DFT results

[scalar-relativistic ωB97M-V] neutral Be atom interacting with a neutral Cs atom in vacuum, pair energy minus the sum of the isolated-atom energies, lowest state found (remark: not checked against measurements): interaction energy (2.6 Å apart) = 0.758 eV, interaction energy (2.8 Å apart) = 0.459 eV, interaction energy (3 Å apart) = 0.287 eV, interaction energy (3.25 Å apart) = 0.058 eV
[scalar-relativistic LDA] neutral H atom interacting with a neutral Rb atom in vacuum, pair energy minus the sum of the isolated-atom energies, lowest state found (remark: not checked against measurements): interaction energy (2 Å apart) = -1.755 eV
[scalar-relativistic LDA] neutral Zn atom interacting with a neutral Tc atom in vacuum, pair energy minus the sum of the isolated-atom energies, lowest state found (remark: not checked against measurements): interaction energy (0.3 Å apart) = 8182.3 eV, interaction energy (0.35 Å apart) = 5502.3 eV, interaction energy (0.4 Å apart) = 3804.4 eV, interaction energy (0.45 Å apart) = 2720.0 eV, interaction energy (0.5 Å apart) = 2002.1 eV, interaction energy (0.6 Å apart) = 1056.4 eV
[scalar-relativistic CCSD(T)] an isolated pair of neutral Ni and Zn atoms, lowest electronic state found, relative to the separate atoms (remark: not checked against measurements): interaction energy (0.7 Å apart) = 412.3 eV, interaction energy (0.8 Å apart) = 249.1 eV, interaction energy (0.9 Å apart) = 149.8 eV, interaction energy (1 Å apart) = 91.76 eV, interaction energy (1.1 Å apart) = 56.81 eV, interaction energy (1.2 Å apart) = 35.11 eV